Formula & Case & Functional & Remark & Reactive adsorption energy from the gas (negative if exothermic) [eV] \\
\hline
ClF3/a-HfO2 (6.7 F nm⁻²) & coverage 0.84 per nm², reacted: split into F2Cl (on Hf) and F (on Hf), 1 Cl-F bond opened & r2SCAN+rVV10 & not checked against measurements; one small patch, and a learned potential made the glass; the surface is metastable, as it has a lower form; other products may be lower & -2.83 \\
acetylacetone (enol) adsorbed on GaN(0001), with H on three in four of the top Ga atoms & coverage 0.95 per nm², reacted: C5H9O2 (with H from the surface, on Ga) & r2SCAN+rVV10 & not checked against measurements; the slab has an unscreened polarization field; other products may be lower & -2.07 \\
bare m-ZrO2(-111) with adsorbed CF3 & coverage 0.75 per nm², reacted: split into CF (on O) and 2 × F (on Zr), 2 C-F bonds opened & r2SCAN+rVV10 & not checked against measurements; other products may be lower & -3.01 \\
H2O2 at the mono-H-terminated Si(110) surface, one H per topmost Si & coverage 0.80 per nm², reacted: split into 2 × OH (on Si), 1 O-O bond opened & HSE06-D3//r2SCAN+rVV10 & not checked against measurements; other products may be lower & -4.20 \\
ClF3 on the clean wurtzite ZnO(10-10) surface & coverage 0.75 per nm², reacted: split into F2Cl (on O and Zn) and F (on Zn), 1 Cl-F bond opened & HSE06-D3//r2SCAN+rVV10 & not checked against measurements; other products may be lower & -2.84 \\
trimethylgallium (TMGa) on clean Nb(110) & coverage 0.81 per nm², reacted: split into GaCH3 (on Nb) and 2 × CH3 (on Nb), 2 Ga-C bonds opened & vdW-DF2 & the same calculation in r2SCAN+rVV10 missed its lab check; other products may be lower & -2.17 \\
NF3 on clean InP(110) & coverage 0.68 per nm², reacted: split into N (on In and P), 2 × F (on P) and F (on In), 3 F-N bonds opened & rev-vdW-DF2//r2SCAN+rVV10 & the same calculation in r2SCAN+rVV10 missed its lab check; other products may be lower & -7.82 \\
O3 adsorbed on bare ZrN(100) & coverage 0.73 per nm², reacted: split into 3 × O (on Zr), 2 O-O bonds opened & r2SCAN+rVV10 & this method missed its lab check; other products may be lower & -13.11 \\